Computed values

Formula; Space group; System; Theory; Result; experimental value
cubic SrZrO3; Pm-3m; -; PBEsol; "lattice constant a 4.128 Å; density 5.354 g/cm³; mean distance to the nearest neighbour 2.235 Å"; a = 4.154 Å (cubic perovskite), density = 5.48 g/cm³ (cubic, theoretical density)
Cs2KCoF5; P4/mbm; -; PBE+U; "lattice constant a 7.837 Å; lattice constant c 6.777 Å"; -
cotunnite hafnium oxide; Pnma; -2.25% (100) biaxial strain; r2SCAN; "lattice constant a 5.615 Å; lattice constant b 3.225 Å; lattice constant c 6.294 Å; density 12.27 g/cm³; mean distance to the nearest neighbour 2.105 Å; shortest distance from O to its first shell of neighbours 2.077 Å"; unstrained HfO2 (tetragonal, P42/nmc): density = 10 g/cm³
CoNiSi4; P4/mmm; uniaxial strain ε = +0.75% along [001]; PBE; "lattice constant a 3.800 Å; lattice constant c 5.406 Å; density 4.892 g/cm³; mean distance to the nearest neighbour 2.322 Å; shortest distance from Ni to its first shell of neighbours 2.346 Å; longest distance from Ni to its first shell of neighbours 2.346 Å"; -